crystal & symmetry & system & functional & result \\
\hline
TiPd$_2$Zn$_3$ & #99 & neutral vacant Ti site, 24-atom cell & r²SCAN & density of states within about 0.4 eV of the Fermi level 0.488 states/eV per atom; spin polarisation near the Fermi level 9.28 %; net spin moment of the cell 1.52 μB; largest spin moment on one atom 0.641 μB \\
Mg$_4$IrPtIn$_2$ & #187 & - & PET-OMAD-S (machine-learned potential) & bulk modulus 89 GPa \\